otherwise hydrogen-terminated Si(001) 2x1 surface with rebonded SB-type steps, reaction GeH2(g) → GeH2* (addition to dangling bonds; the Ge atom bridges the two sites) at the two atoms of the upper terrace's last dimer (bare Si and bare Si), 4.73 nm² cell
functional: HSE06-D3(BJ)//r2SCAN+rVV10 with a CCSD(T) cluster correction
remark: not checked against measurements
energy change on going from the separated reactants to the product: -2.92 eV

Li2AuTl (F-43m), r2SCAN structure
functional: r2SCAN + Boltzmann transport with a constant mean free path
remark: not checked against measurements; the lattice has imaginary phonons at 295 K in one or more functionals
transverse orbital magnetoresistance Δρ/ρ at Bλ = 100 T nm (averaged over three axes): 0.29 %
transverse orbital magnetoresistance Δρ/ρ at Bλ = 1000 T nm (averaged over three axes): 15 %
longitudinal Lorentz-force magnetoresistance Δρ/ρ<sub>0</sub> (three-axis mean, B × mean free path = 100 T nm): 0.20 %
longitudinal Lorentz-force magnetoresistance Δρ/ρ<sub>0</sub> (three-axis mean, B × mean free path = 1000 T nm): 9.8 %

(101) surface of α-cristobalite SiO<sub>2</sub> with a single-silanol density of 4.9 nm⁻², C atom (in a molecule with no bond to the surface; bonded to H and 2 C; one of 2 alike) of intact adsorbed pyrrole, coverage 0.61 per nm²
functional: r2SCAN ΔSCF on r2SCAN+rVV10 geometries
remark: its lab check passed, but had no case like this
binding energy E<sub>b</sub> of the carbon 1s level with respect to the vacuum level of the surface without adsorbates (calibrated to one measured line): 289.89 eV

gaseous Ni(EtCp)2
functional: r2SCAN-D4//PBE0-D3(BJ)
broken-symmetry singlet–triplet energy difference, E(BS singlet) − E(triplet): 32.8 kJ mol⁻¹

amorphous InGaZnO4 of low density (5.53 g/cm³), Ga atom (bonded to 4 O; 3.65 Å from the defect) at an O vacancy (charge 0; the missing O was bonded to 3 In and 1 Zn; nearest metals In at 1.7 Å, Zn at 2.0 Å, In at 2.5 Å, In at 2.9 Å and In at 2.9 Å)
functional: r2SCAN
remark: not checked against measurements; a learned potential made the glass; with the core hole its sign may differ
Ga 1s binding energy shift in the initial-state approximation, relative to the Ga mean in the pristine film: 0.21 eV
Ga 1s binding energy shift in the initial-state approximation, relative to the same atom without the defect: -0.04 eV

single gas-phase pair of neutral Ga and Ir atoms, lowest electronic state found, head-on collision, by centre-of-mass energy
functional: scalar-relativistic CCSD(T)
remark: not checked against measurements; lacks spin-orbit coupling, which matters here
distance of closest approach at 1 eV: 1.789 Å
distance of closest approach at 3 eV: 1.718 Å
distance of closest approach at 10 eV: 1.571 Å
distance of closest approach at 30 eV: 1.374 Å
distance of closest approach at 100 eV: 1.123 Å

vapor-phase elimination of atomic H from BH<sub>3</sub>(NH<sub>3</sub>) to give BH<sub>2</sub>(NH<sub>3</sub>)
functional: PBE0-D3(BJ)//ωB97X-D3(BJ)
remark: not checked against measurements
ΔE<sub>diss</sub>(0 K): 4.15 eV

the gas-phase reaction WF5(NEtMe) → WF5 + NEtMe
functional: r2SCAN-D4//PBE0-D3(BJ)
remark: not checked against measurements
bond-breaking enthalpy at 298 K: 314.4 kJ mol⁻¹

surface decomposition of SiBrCl<sub>2</sub>* to SiBrCl* + Cl* on the Si termination of NbSi<sub>2</sub>(10-12)
functional: harmonic transition-state theory on r2SCAN+rVV10//rev-vdW-DF2
remark: the same calculation in rev-vdW-DF2 missed its lab check on barriers
lg(k<sub>fwd</sub>/s⁻¹) at 200 °C: 9.8
lg(k<sub>fwd</sub>/s⁻¹) at 300 °C: 10.3
lg(k<sub>fwd</sub>/s⁻¹) at 400 °C: 10.6
common logarithm of the rate constant of the back reaction in s⁻¹ per site, at 300 °C and unit coverages: 6.7

product complex of the gas-phase protolysis Ti(N(CH3)2)3Cp + HCl → Ti(N(CH3)2)2CpCl + HN(CH3)2, singlet
functional: ωB97M-V//ωB97X-D3(BJ)
remark: not checked against measurements
enthalpy relative to the separated reactants at 298 K: -94.8 kJ mol⁻¹

the transition state of the gas-phase ligand exchange WCl5 + Zn(C2H5)2 → W(C2H5)Cl4 + Zn(C2H5)Cl, doublet path
functional: ωB97X-D3(BJ)
absolute frequency of the imaginary mode: 29 cm⁻¹
Hirshfeld charge of the first reactant fragment: 0.15 e
spin density summed over the first reactant's atoms: 0.99

reaction Ru(dmbd)(CO)3* → Ru(CO)3* + dmbd* on Ru(10-15), dmbd: 2,3-dimethylbutadiene
functional: r2SCAN+rVV10//rev-vdW-DF2
remark: this method puts whole depositions too far uphill
reaction energy at infinite separation of the adsorbed species: -1.81 eV

MoSi<sub>2</sub> (moly disilicide) (I4/mmm), C11b structure, in shear on (110) along [1-11], other stresses relaxed
functional: r2SCAN
smallest silicon–silicon separation at maximum stress between atoms that were neighbours at zero strain: 2.52 Å
largest separation of initially neighboring silicon atoms at the highest stress reached: 2.98 Å
smallest molybdenum–silicon separation at maximum stress between atoms that were neighbours at zero strain: 2.53 Å
maximum Mo–Si bond length at peak stress (bonds as defined in the unstrained crystal): 2.93 Å

gas-phase reaction Hf(CH3)2Cp2 + Si(OH)(OSiH3)3 → Hf(OSi(OSiH3)3)(CH3)Cp2 + CH4, second reactant: a molecular model of a lone silanol; surface modeled: silica
functional: ωB97M-V//ωB97X-D3(BJ)
remark: not checked against measurements
activation enthalpy ΔH‡ at 298 K for the singlet pathway from isolated reactants: 0.9 kJ mol⁻¹

reaction [Co(H<sub>2</sub>O)<sub>6</sub>]³⁺ + C<sub>6</sub>H<sub>4</sub>N<sub>3</sub>⁻ ⇌ [Co(C<sub>6</sub>H<sub>4</sub>N<sub>3</sub>)(H<sub>2</sub>O)<sub>5</sub>]²⁺ + H<sub>2</sub>O in aqueous solution, ligand, in any protonation state: benzotriazole
functional: r2SCAN-D4/SMD//B3LYP-D4 with no outer waters
remark: the same calculation in ωB97M-V/SMD missed its lab check; the method's mean absolute error on like measurements is 8.8 log units; a ligand is largely a radical, so the oxidation state is only formal
log10 of the association constant at 25 °C: 16.7

exchange reaction Rh(CH<sub>2</sub>CHCH<sub>2</sub>)(CO)<sub>2</sub>(g) + SiH<sub>2</sub>Cl<sub>2</sub>(g) → RhCl(CO)<sub>2</sub>(g) + SiH<sub>2</sub>ClCH<sub>2</sub>CHCH<sub>2</sub>(g)
functional: ωB97X-D3(BJ)
d(Rh–Cl) of the new bond in the first product: 2.24 Å
Mayer bond order (MBO) of the newly formed Rh–Cl bond in the first product: 0.84
q_Rh (Hirshfeld, product 1): 0.27 e
newly formed Si–C bond distance in product 2: 1.87 Å
Mayer bond order of the new Si-C bond in the second product: 1.05
partial atomic charge of silicon in the second product (Hirshfeld method): 0.34 e